r2SCAN with semicore states predicts that an O atom (bonded to 1 In, 1 Ga and 2 Zn at 1.89 to 2.35 Å) in amorphous phase of InGaZnO₄ (270 K/ps quench) (defect-free, quenched sample 2) (remark: such values missed their lab check; a learned potential made the glass) has a ¹⁷O quadrupolar coupling constant C_Q of 3.58 MHz.